Calculated properties

| Formula | Method | Spin contribution to the Mn magnetic moment [Bohr magnetons] | measured |
|---|---|---|---|
| orthopyroxene-type MnGeO3 | PBE | 4.06 | ordered moment 4.27 μB (orthorhombic, for Mn, 1.1 K, Mn II site) |